compound, system, method, remark, result
free-standing (101) slab of tetragonal (P42/nmc) Hf0.5Zr0.5O2 with 3 cation layers, "indexed on a 3.6 × 3.6 × 5.2 Å cell, Hf and Zr in alternate planes, in-plane lattice relaxed, with areas as cut, bare", r²SCAN on r²SCAN+rVV10 geometries, "not checked against measurements; the film left that phase as it relaxed, and what it became depends on the search", slab energy in excess of the bulk crystal divided by the total area of both surfaces 1.037 J/m2; energy with respect to the bulk monoclinic (P21/c) phase 600.6 meV per cation; absolute electrostatic potential energy difference between the vacuum regions on either side of the slab 0.02 eV
added Y atom in a-SiCN:H (H content 39 at.%), "charge 0, mean over cells' lowest sites", HSE06 on r²SCAN geometries, not checked against measurements; the glass is a bond-switching model; the glass settled further in some cells, E_sol vs. isolated Y atom -3.79 eV